First-principles data

r2SCAN+rVV10 predicts that a single Al adatom on a MoSe₂ monolayer has a nearest-neighbour distance to Se at the preferred adsorption site of 2.60 angstrom, a height h at the preferred adsorption site, above the top atom of the clean surface of 1.80 angstrom, a Bader charge at the most stable site of 0.93 e and an unsigned Hirshfeld spin moment of the adatom in its ground-state adsorption site of 0.02 Bohr magnetons.